tetragonal Cd₃ZnSe₄ (P4̄m2); PET-MAD-S 1.6 (machine-learned potential); lowest optical phonon at the zone centre (negative if imaginary): 38.83 cm⁻¹; mean lattice thermal conductivity at 300 K: 5.666 W/(m K); lattice thermal conductivity across the c axis at 300 K: 6.008 W/(m K); lattice thermal conductivity along the c axis at 300 K: 4.982 W/(m K); mean lattice thermal conductivity at 300 K with a single isotope of each element: 5.787 W/(m K)
CsNbCl6 (R-3), at 2 GPa; PET-MAD-S 1.6 (machine-learned potential); lowest optical phonon at the zone centre (negative if imaginary): 60.80 cm⁻¹
monoclinic Cu₅Sn (P2/m); HSE12s+SOC; density of states within about 0.4 eV of the Fermi level: 0.214 states/eV per atom
monoclinic Zn₂Si₂P₃Sb (C2); r²SCAN; formation energy: -0.26 eV/atom
monoclinic Y₂Co₂RhSn (C2/m); GGA-PBEsol; longitudinal speed of sound in a polycrystal: 4.758 km/s; transverse speed of sound in a polycrystal: 2.352 km/s; elastic Debye temperature: 304.1 K
tetragonal AgPt₂Zn (I4̄m2); GGA-PBEsol; resistivity times mean free path, ρλ (mean over directions): 11.03 10⁻¹⁶ Ω m²; resistivity times mean free path, ρλ (in the basal plane): 13.48 10⁻¹⁶ Ω m²; resistivity times mean free path, ρλ (along c): 8.089 10⁻¹⁶ Ω m²; Poisson's ratio (Hill average): 0.391; longitudinal speed of sound in a polycrystal: 4.040 km/s; transverse speed of sound in a polycrystal: 1.707 km/s
beta-cristobalite SiO₂ (I4̄2d), +3% equibiaxial strain in (110); non-SCC DFTB (tight binding); energy relative to the unstrained cell: 7.946 meV/atom; mean in-plane stress, positive in tension: 2.928 GPa
rhombohedral LaClBrI (R3m); LDA; lowest optical phonon at the zone centre (negative if imaginary): 72.68 cm⁻¹